The recoil ejection of F from the surface of Si(110), with one H on each top Si atom, then modified (added HF: 0.8 per nm²) (kick along the outward normal to the F atom, which has 1 F-Si bond to the surface and is outermost, 1.25 nm² cell at 0 K, one trajectory after a recoil of 7.243 eV) was studied in r2SCAN molecular dynamics, where its kinetic energy of the F along the normal (at 6.53 fs) equals 5.70 eV, its kinetic energy of the F along the normal (at 14.21 fs) equals 3.82 eV, its kinetic energy of the F along the normal (at 23.13 fs) equals 2.48 eV, its kinetic energy of the F along the normal (at 33.63 fs) equals 1.70 eV, its kinetic energy of the F along the normal (at 45.63 fs) equals 1.26 eV and its kinetic energy of the F along the normal (at 60.63 fs) equals 1.00 eV.